First-principles data

Crystal	Symmetry	Functional	Result
Ca3N6Nb2Ta	C2/m	r2SCAN meta-GGA	Im ε_inter at ħω = 3 eV 7.3; Im ε_inter at ħω = 5 eV 3.9
KLiLaTe4	P4/nmm	r²SCAN+rVV10	Im ε_inter at ħω = 0.5 eV 17; Im ε_inter at ħω = 0.75 eV 8.3; Im ε_inter at ħω = 1 eV 4.2; Im ε_inter at ħω = 1.25 eV 2.2; Im ε_inter at ħω = 1.5 eV 1.5; Im ε_inter at ħω = 2 eV 1.2
VNiRhZn	P4mm	r2SCAN meta-GGA	Im ε_inter at ħω = 0.5 eV 74; Im ε_inter at ħω = 0.75 eV 41; Im ε_inter at ħω = 1 eV 48; Im ε_inter at ħω = 1.25 eV 33; Im ε_inter at ħω = 1.5 eV 27; Im ε_inter at ħω = 2 eV 27
Y2Au5Al8Si2	Cmmm	r2SCAN meta-GGA	Im ε_inter at ħω = 3 eV 14; Im ε_inter at ħω = 5 eV 7.1